LC-ωPBE-D3(BJ)/SMD//B3LYP-D4 gives borosilicate glass B-O scission by HF<sub>2</sub>⁻ (aqueous, cluster model B(OH)F-OSi(OH)<sub>3</sub>) (3 additional explicit H₂O, etchant at 1 mol L⁻¹, associative reaction path) (remark: this method missed its lab check) a ΔG<sub>RC</sub> relative to isolated reactants (T = 25 °C) of 11.1 kJ/mol, a ΔG‡(TS1) vs. separated reactants (B–F formation, 25 °C) of 31.2 kJ/mol, a Gibbs free energy of the intermediate (adduct) relative to the separated reactants at 25 °C of -23.3 kJ/mol, a ΔG<sub>TS2</sub> (B-O breaking + 2 H transfers, T = 25 °C, relative to the free reactants) of 40.9 kJ/mol and a G<sub>rel</sub> of the product complex (25 °C, reference: infinitely separated reactants) of -39.6 kJ/mol.
PBE0-D3(BJ)/SMD//B3LYP-D4 predicts that aqueous-phase Si–C bond cleavage by H2O in Si(OH)<sub>3</sub>-CH<sub>2</sub>SiH<sub>3</sub> (SiC or SiCO cluster model) (1 further explicit water, in pure water, direct path with no adduct) (remark: this method missed its lab check) has a ΔG<sub>RC</sub> relative to isolated reactants (T = 25 °C) of 9.0 kJ/mol, a Gibbs energy of the transition state relative to the separated reactants (Si-O forms, Si-C breaks and H transfer, 25 °C) of 187.8 kJ/mol and a G<sub>rel</sub> of the product complex (25 °C, reference: infinitely separated reactants) of -57.5 kJ/mol.
r²SCAN-D4/SMD//B3LYP-D4 gives the combined attack of H<sub>3</sub>PO<sub>4</sub> and H<sub>3</sub>O⁺ on a Si(OSiH<sub>3</sub>)(OH)<sub>2</sub>-OSiH<sub>3</sub> cluster representing SiO<sub>2</sub> with Si–O bond rupture in aqueous medium (extra explicit H2O: 3, etchant: 1 mol/L, preassociated, mechanism: associative) (remark: this method missed its lab check) a ΔG<sub>RC</sub> relative to isolated reactants (T = 25 °C) of 14.3 kJ/mol, a ΔG‡(TS1) vs. separated reactants (Si–O formation, 25 °C) of 60.0 kJ/mol, a Gibbs free energy of the first intermediate (adduct) relative to the separated reactants at 25 °C of 48.5 kJ/mol, a G<sub>rel</sub> of the 2nd TS (H transfer, 25 °C, reference: reactants at infinite separation) of 56.3 kJ/mol, a Gibbs free energy of the second intermediate (adduct) relative to the separated reactants at 25 °C of 60.8 kJ/mol and a G<sub>rel</sub> of the product complex (25 °C, reference: infinitely separated reactants) of 30.4 kJ/mol.
DLPNO-CCSD(T)/CBS//B3LYP-D4 plus ωB97M-V/SMD solvation predicts that the aqueous cleavage of the Si-O bond of Si(OSiH3)F2-OSiH3 (a cluster model of SiO2) by HF (no further explicit waters, etchant at 1 mol/L, associative path) (remark: this method missed its lab check) has a ΔG<sub>RC</sub> relative to isolated reactants (T = 25 °C) of 29.2 kJ/mol, an activation free energy ΔG‡ from the isolated reactants to TS1 at 25 °C (H transfer with formation of the Si-F bond) of 120.8 kJ/mol, a Gibbs free energy of the intermediate (adduct) relative to the separated reactants at 25 °C of 31.5 kJ/mol, a Gibbs free energy of TS2 (Si–O bond cleavage) relative to the separated reactants at 25 °C of 31.4 kJ/mol and a G<sub>rel</sub> of the product complex (25 °C, reference: infinitely separated reactants) of 13.3 kJ/mol.
ωB97M-V/C-PCM//B3LYP-D4 predicts that Si-O bond breaking by H2O, with assistance from HF, in the water-solvated Si(OSiH<sub>3</sub>)<sub>2</sub>F-OSiH<sub>3</sub> cluster model of SiO<sub>2</sub> (3 additional explicit H₂O, etchant at 1 mol L⁻¹, associative reaction path) (remark: this method missed its lab check) has a ΔG<sub>RC</sub> relative to isolated reactants (T = 25 °C) of 38.8 kJ/mol, a ΔG‡(TS1) vs. separated reactants (Si–O formation, 25 °C) of 62.5 kJ/mol, a Gibbs free energy of the intermediate (adduct) relative to the separated reactants at 25 °C of 56.7 kJ/mol, a ΔG<sub>TS2</sub> (Si-O breaking + 3 H transfers, T = 25 °C, relative to the free reactants) of 81.7 kJ/mol and a G<sub>rel</sub> of the product complex (25 °C, reference: infinitely separated reactants) of 50.1 kJ/mol.
ωB97M-V/C-PCM//B3LYP-D4 gives the aqueous cleavage of the Si-C bond of Si(OH)3-CH2NH2 (a cluster model of a low-k film, as made or after a plasma) by HF (3 additional explicit H₂O, etchant at 1 mol L⁻¹, associative reaction path) (remark: this method missed its lab check) a ΔG<sub>RC</sub> relative to isolated reactants (T = 25 °C) of -31.9 kJ/mol, a ΔG‡(TS1) vs. separated reactants (Si–F formation, 25 °C) of -2.3 kJ/mol, a Gibbs free energy of the intermediate (adduct) relative to the separated reactants at 25 °C of -24.2 kJ/mol, a G<sub>rel</sub>(TS2) at 25 °C (Si–C bond rupture and H transfer, separated reactants = 0) of 71.6 kJ/mol and a G<sub>rel</sub> of the product complex (25 °C, reference: infinitely separated reactants) of -127.6 kJ/mol.
PBE0-D3(BJ)/SMD//B3LYP-D4 predicts that the aqueous reaction between the OH⁻ anion and SiH<sub>3</sub>-Cl that breaks the Si–Cl bond (with 3 extra water molecules treated explicitly, 1 mol L⁻¹ etchant, direct pathway involving no adduct) (remark: this method missed its lab check) has a ΔG<sub>RC</sub> relative to isolated reactants (T = 25 °C) of 32.6 kJ/mol and a G<sub>rel</sub> of the product complex (25 °C, reference: infinitely separated reactants) of -85.2 kJ/mol.
ωB97M-V/C-PCM//B3LYP-D4 gives the aqueous oxidation of the Si-H bond of Si(SiH3)3-H (a cluster model of silicon) by H2O2 with NH3 (stepwise oxidation mechanism, with 3 additional explicit waters, etchant as a preformed complex at 1 M) (remark: this method missed its lab check) a ΔG<sub>RC</sub> relative to isolated reactants (T = 25 °C) of 38.7 kJ/mol, a ΔG‡(TS1) vs. separated reactants (Si–O formation, 25 °C) of 74.8 kJ/mol, a Gibbs free energy of the intermediate (adduct) relative to the separated reactants at 25 °C of 62.4 kJ/mol and a G<sub>rel</sub> of the product complex (25 °C, reference: infinitely separated reactants) of -373.1 kJ/mol.
LC-ωPBE-D3(BJ)/SMD//B3LYP-D4 gives the aqueous cleavage of the Ga-P bond of Ga(OH)2(H2O)-PH2 (a cluster model of GaP) by OH⁻ (no further explicit waters, etchant at 1 mol/L, hydrolysis) (remark: this method missed its lab check; includes the metal's uptake of water; the metal may hold too few waters; with so few waters the separated reactants lie too high, so the etchant seems too reactive) a ΔG<sub>RC</sub> relative to isolated reactants (T = 25 °C) of -93.4 kJ/mol, a free-energy barrier from the separated reactants for Ga–O bond formation and Ga–P bond cleavage with hydrogen transfer at 25 °C of 7.4 kJ/mol and a G<sub>rel</sub> of the product complex (25 °C, reference: infinitely separated reactants) of -105.1 kJ/mol.
r²SCAN-D4/SMD//B3LYP-D4 predicts that the aqueous cleavage of the Ge-Ge bond of Ge(SiH3)2(OH)-GeH3 (a cluster model of SiGe) by OH⁻ (3 further explicit waters, etchant at 1 mol/L, associative path) (remark: this method missed its lab check) has a ΔG<sub>RC</sub> relative to isolated reactants (T = 25 °C) of 2.7 kJ/mol, an activation free energy ΔG‡ from the isolated reactants to TS1 at 25 °C (H transfer with formation of the Ge-O bond) of 28.4 kJ/mol, a Gibbs free energy of the first intermediate (adduct) relative to the separated reactants at 25 °C of 30.7 kJ/mol, a Gibbs free energy of TS2 (Ge–Ge bond cleavage) relative to the separated reactants at 25 °C of 88.6 kJ/mol, a G(INT2) − G(separated reactants) at 25 °C (bond broken, new group on the center) of 57.3 kJ/mol and a ΔG(TS3, H transfer) vs. separated reactants at 25 °C of 68.2 kJ/mol.
ωB97M-V/C-PCM//B3LYP-D4 predicts that the aqueous cleavage of the Si-Si bond of SiH2(OH)-SiH2PH2 (a cluster model of phosphorus-doped silicon) by HF2⁻ (3 further explicit waters, etchant at 1 mol/L, associative path) (remark: this method missed its lab check) has a ΔG<sub>RC</sub> relative to isolated reactants (T = 25 °C) of 24.3 kJ/mol, a G(TS1) − ΣG(isolated reactants) at 25 °C (Si–F bond formation and 2 H transfers) of 57.4 kJ/mol, a Gibbs free energy of the first intermediate (adduct) relative to the separated reactants at 25 °C of 31.2 kJ/mol, a G<sub>TS2</sub> − ΣG(isolated reactants) at 25 °C (cleavage of the Si–Si bond and transfer of H) of 63.3 kJ/mol, a G(INT2) − G(separated reactants) at 25 °C (bond broken, new group on the center) of 47.3 kJ/mol and a G<sub>rel</sub> of the product complex (25 °C, reference: infinitely separated reactants) of -105.0 kJ/mol.
ωB97M-V/C-PCM//B3LYP-D4 predicts that the oxidation of Ge(SiH<sub>3</sub>)<sub>2</sub>F-H (a cluster analogue of SiGe) at its Ge-H bond by ethaneperoxoic acid in aqueous media (explicit solvation by 3 extra waters, 1 molar etchant, oxidation in more than one elementary step) (remark: this method missed its lab check) has a ΔG<sub>RC</sub> relative to isolated reactants (T = 25 °C) of 23.1 kJ/mol, a Gibbs free energy of the intermediate (adduct) relative to the separated reactants at 25 °C of 26.2 kJ/mol and a G<sub>rel</sub> of the product complex (25 °C, reference: infinitely separated reactants) of -359.2 kJ/mol.
LC-ωPBE-D3(BJ)/SMD//B3LYP-D4 predicts that the aqueous cleavage of the Ge-Ge bond of GeH(GeH3)(OH)-GeH3 (a cluster model of germanium) by HF2⁻ (3 further explicit waters, etchant at 1 mol/L, direct path with no adduct) (remark: this method missed its lab check) has a ΔG<sub>RC</sub> relative to isolated reactants (T = 25 °C) of 25.3 kJ/mol, a G<sub>rel</sub> of the first TS (Ge-F forming, Ge-Ge breaking) at 25 °C, referenced to the free reactants of 136.8 kJ/mol, a ΔG(separated reactants → intermediate) at 25 °C, with the bond cleaved and a new substituent on the central atom of 130.8 kJ/mol, a free energy of the second transition state (2 hydrogen transfers) with respect to the isolated reactants at 25 °C of 136.1 kJ/mol and a G<sub>rel</sub> of the product complex (25 °C, reference: infinitely separated reactants) of 7.6 kJ/mol.
ωB97M-V/C-PCM//B3LYP-D4 predicts that the aqueous cleavage of the Si-H bond of SiH-H on an edge of a ten-atom cage cut from silicon and capped with H, as on a (100) face (a cluster model of silicon) by HF (3 further explicit waters, etchant at 1 mol/L, associative path) (remark: this method missed its lab check) has a ΔG<sub>RC</sub> relative to isolated reactants (T = 25 °C) of 37.8 kJ/mol, a Gibbs free energy of the intermediate (adduct) relative to the separated reactants at 25 °C of 97.6 kJ/mol, a ΔG(separated reactants → TS2) for Si–H bond cleavage with transfer of H at 25 °C of 92.4 kJ/mol and a G<sub>rel</sub> of the product complex (25 °C, reference: infinitely separated reactants) of -18.1 kJ/mol.
ωB97M-V/C-PCM//B3LYP-D4 gives the reaction in which peracetic acid oxidizes the Si–Ge bond of the SiGe model cluster SiH<sub>2</sub>(OH)–GeH<sub>3</sub> in water (explicit solvation by 3 extra waters, 1 molar etchant, oxidation in more than one elementary step) (remark: this method missed its lab check) a ΔG<sub>RC</sub> relative to isolated reactants (T = 25 °C) of 27.3 kJ/mol, a G(TS1) − ΣG(isolated reactants) at 25 °C (Si–O bond formation and 2 H transfers) of 81.9 kJ/mol, a Gibbs free energy of the first intermediate (adduct) relative to the separated reactants at 25 °C of 77.2 kJ/mol, a Gibbs free energy of the second intermediate (adduct) relative to the separated reactants at 25 °C of 31.0 kJ/mol, a Gibbs energy of the third transition state relative to the separated reactants (Si-O forms, Ge-O forms, Si-Ge breaks and O-O breaks, 25 °C) of 85.6 kJ/mol and a G<sub>rel</sub> of the product complex (25 °C, reference: infinitely separated reactants) of -440.7 kJ/mol.
ωB97M-V/C-PCM//B3LYP-D4 gives the aqueous cleavage of the Si-O bond of Si(OSiH3)2F-OSiH3 (a cluster model of SiO2) by acid hydrolysis with H3O⁺ (3 further explicit waters, etchant at 1 mol/L, associative path) (remark: this method missed its lab check; probably too high, as the hydronium must stay beside the bond) a ΔG<sub>RC</sub> relative to isolated reactants (T = 25 °C) of 48.1 kJ/mol, a ΔG‡(TS1) vs. separated reactants (Si–O formation, 25 °C) of 85.2 kJ/mol, a Gibbs free energy of the intermediate (adduct) relative to the separated reactants at 25 °C of 86.1 kJ/mol, a ΔG<sub>TS2</sub> (Si-O breaking + 2 H transfers, T = 25 °C, relative to the free reactants) of 108.8 kJ/mol and a G<sub>rel</sub> of the product complex (25 °C, reference: infinitely separated reactants) of 64.1 kJ/mol.